Calculations on an O atom (neighbours Ga at 1.84 Å (which has 4 O), Zn at 1.98 Å (4 O), In at 2.17 Å (5 O), Ga at 2.27 Å (5 O)) in low-density amorphous structure of InGaZnO4 at 5.53 grams per cubic centimetre (undefected host, quenched structure no. 1, broadening width 1 eV, energies corrected to reproduce the experimental peak in ZnO) with r2SCAN with a full core hole (remark: such values missed their lab check; a learned potential made the glass) yield a rising-edge energy at 0.25 Mb in the O K-edge absorption spectrum of 532.34 eV, a centre of gravity of the oxygen K-edge X-ray absorption spectrum over 528–548 eV of 539.02 eV, an O K-edge XAS peak position (1st of 3 peaks) of 533.8 eV, a position of the 2nd of 3 oxygen K-edge absorption peaks of 539.1 eV and a position of the 3rd of 3 oxygen K-edge X-ray absorption peaks of 542.7 eV.